Calculations on SiH3CH3* → CH3* + SiH3* on Cl-precovered (8.5 nm⁻²) Co/Si-terminated CoSi(100) (slab area 1.17 × 10⁻¹⁴ cm² per cell) with harmonic transition-state theory on rev-vdW-DF2 (remark: this method missed its lab check on clean surfaces' barriers; the surface itself rearranges; the saddle has no imaginary mode on a rigid slab; the layer rearranges into a higher form than its reference, and a lower one may exist) yield a decadic logarithm of the forward rate coefficient in s⁻¹ at 200 °C of -19.7, a decadic logarithm of the forward rate coefficient in s⁻¹ at 300 °C of -14.7, a decadic logarithm of the forward rate coefficient in s⁻¹ at 400 °C of -11.2 and a common logarithm of the rate constant of the back reaction in s⁻¹ per site, at 300 °C and unit coverages of 0.4.